First-principles data

Calculations on CuGa2Te4 [C2] with DFT-LDA yield a N(E) within ~0.4 eV of E_F of 0.523 states/eV per atom. With r2SCAN+rVV10, we obtain for FeCoAl2 [P4/mmm] (P4/mmm ordering, 33% unlike pairs) (remark: doubtful) a N(E) within ~0.4 eV of E_F of 0.584 states/eV per atom, a spin polarization around the Fermi energy of -58.93 %, a highest spin magnetic moment among all atomic sites of 1.366 Bohr magnetons and an atomic orbital magnetic moment (most magnetic element) of 0.035 Bohr magnetons.